Computed values

Compound  Case  Method  Remark  Result
HCO/NiAl(100) (Al-terminated)  -  optB88-vdW//rev-vdW-DF2  the same calculation in rev-vdW-DF2 missed its lab check  formation energy (against CH4(g), H2O(g) and H2(g)) -0.35 eV
Br-doped In2O3 (Ia-3, 4.8×10²⁰ cm⁻³, 1.04% of O sites substituted)  periodic array of neutral dopants, at the undoped r2SCAN lattice, site symmetry 1  r2SCAN  not checked against measurements  mean nearest-neighbor distance of Br 2.586 Å; shortest nearest-neighbor distance of Br 2.470 Å; longest nearest-neighbor distance of Br 2.709 Å; displacement of Br from the lattice site 0.38 Å; mean nearest-neighbor distance of the replaced atom in the undoped host 2.188 Å